Simulation summary

r2SCAN run on Sc2O3 (scandium(III) oxide) in R-3c finished: ΔHf = -3.82 eV/atom [experiment: Sc2O3 (Ia-3): formation enthalpy -1906.7 kJ/mol (298 K)]
r2SCAN+rVV10 run on LaCuC in C2/m finished: ΔHf = -0.23 eV/atom
r2SCAN run on CsGaCl4 (caesium tetrachlorogallate) in Pnma finished: ΔHf = -1.79 eV/atom
PBE run on LiMgHf2Al2 in P-4m2 finished: ΔHf = -0.10 eV/atom
r2SCAN+rVV10 run on HfSnS4 in P-3m1 finished: ΔHf = -1.16 eV/atom
r2SCAN+rVV10 run on antiperovskite La3AlN finished: ΔHf = -0.91 eV/atom
r2SCAN run on Cs2LaGaO4 in I-4 finished: ΔHf = -2.34 eV/atom
r2SCAN run on LaTi3SnBi3 in Fmmm finished: ΔHf = -0.56 eV/atom
r2SCAN run on Li6O2Te in Fd-3m finished: ΔHf = -1.68 eV/atom
r2SCAN+rVV10 run on HfTiSe in P4/nmm finished: ΔHf = -0.91 eV/atom
r2SCAN run on Cu3I2Br in Imm2 finished: ΔHf = -0.23 eV/atom
r2SCAN+rVV10 run on BeZnPoTe in Pmn21 finished: ΔHf = -0.33 eV/atom
r2SCAN+rVV10 run on Ti3SnH in Pm-3m finished: ΔHf = -0.47 eV/atom
PBE run on Ba2La7In3O3 in Cmmm finished: ΔHf = -1.36 eV/atom
r2SCAN run on Rb2PtH6 in P-3m1 finished: ΔHf = -0.43 eV/atom
r2SCAN+rVV10 run on AlSbO4 (aluminium antimonate) in I41md finished: ΔHf = -2.38 eV/atom
PBE run on anti-CdI2-type ditantalum carbide finished: ΔHf = -0.62 eV/atom [experiment: formation enthalpy -51 kcal/mol, or -0.737 eV/atom (298 K)]
r2SCAN run on PbMo6S8 (lead molybdenum sulfide) in R-3 finished: ΔHf = -0.80 eV/atom
r2SCAN run on Zr3Cu4Si4 in Immm finished: ΔHf = -0.62 eV/atom
r2SCAN run on La(OH)2Cl in P21/m finished: ΔHf = -2.32 eV/atom
r2SCAN run on Ca5Sb3Cl in P63/mcm finished: ΔHf = -1.53 eV/atom
r2SCAN run on BaRuGe3 in I4mm finished: ΔHf = -0.39 eV/atom
r2SCAN+rVV10 run on PbSnF8 in I-4 finished: ΔHf = -2.38 eV/atom
PBE run on Cs6Al4O9 in R-3m finished: ΔHf = -2.25 eV/atom